wurtzite gallium nitride in P6_3mc, F–Ca defect pair (F_N–Ca_Ga), charge -1, atom: N with 3 Ga at 1.87 to 1.90 Å and 1 Ca at 2.26 Å, 2.3 Å from the defect by HSE06 ΔSCF on r²SCAN geometries (remark: such values missed their lab check) -> change in nitrogen 1s binding energy from its perfect-crystal value -1.33 eV
initially bare rutile TiO2(110) surface at HBr coverage of 7.8 nm⁻², reaction HBr(g) → HBr(surface, split or whole), surface area of 1.15 nm² per cell by RPBE//r²SCAN+rVV10 (remark: not checked against measurements; a rebuilt layer, which a real surface needn't reach; sensitive to the slab's thickness) -> integral reaction energy at this coverage, averaged from zero coverage -0.07 eV, interval-averaged reaction energy (coverage from 5.2/nm² to the current coverage) 0.15 eV